Simulation summary

Formula & Space group & Case & Functional & Result \\
\hline
beta-quartz silicon dioxide & - & ε = +1.5% along [1$\bar{1}$00], all other strain components zero & non-SCC DFTB (tight binding) & energy relative to the unstrained cell 1.896 meV/atom; uniaxial stress, positive in tension 3.122 GPa \\
ordered PbS$_{0.25}$Se$_{0.25}$Te$_{0.5}$ & C2/m & - & PET-OMAD-S (machine-learned potential) & lowest optical phonon at the zone centre (negative if imaginary) 41.17 cm⁻¹ \\
Ba2 O1 Te1 & P3m1 & P = 3 GPa & PBE & change in volume -10.30 % \\
Fe1 Mn1 O3 & R3c & - & PBE+U & magnetic moment 1.8 μB/atom \\